With r2SCAN on r2SCAN+rVV10 geometries, we obtain for a surface Ru atom (bonded to 3 H and 9 Ru, and to C of the adsorbate; level with the adsorbate-free surface's top heavy atom) beside intact adsorbed C2H2 on 1 ML H(fcc)/Ru(0001) (coverage 0.99 per nm²) (remark: at best metastable, as a reacted form is lower; a bond of the surface opens) a ground-state QTAIM charge of Ru of 0.17 e and a q_Bader(Ru) with the core hole (hole charge included) of -0.14 e.
Calculations on Fe on W's site in W2C (P-31m) (rich limits set by the pure elements or spontaneous vacancies, ignoring other compounds) with PBEsol on r2SCAN geometries (remark: not checked against measurements) yield a defect formation energy of dissolved Fe, W-rich chemical potentials, bulk Fe reference of 0.57 eV and a defect formation energy of dissolved Fe, C-rich chemical potentials, bulk Fe reference of 0.46 eV.